Q: What does DFT (r2SCAN) give for CuAg₃Se₂ (Ibam)?
A: The electron effective mass along b is 0.13 m_e, the me* along c is 0.24 m_e and the electron effective mass along the a axis is 0.70 m_e.

Task: estimate the DFT (r2SCAN) result for IrScYO₆ (P-31c).
Answer: heat of formation -2.46 eV atom⁻¹

Task: estimate the DFT (r2SCAN) result for InPrO₃ (Pnma) (remark: 4f levels left out).
Answer: first-order pressure coefficient of the electronic gap 43.8 meV/GPa, computed dE_g/d ln V -7.07 eV, computed logarithmic volume derivative of the minimum direct bandgap -7.07 eV and bulk modulus 161 GPa

Q: What does DFT (r2SCAN) give for CoVZr (Imma)?
A: The Re εr at 633 nm wavelength is -2.4 and the imaginary dielectric function ε2(633 nm) is 31.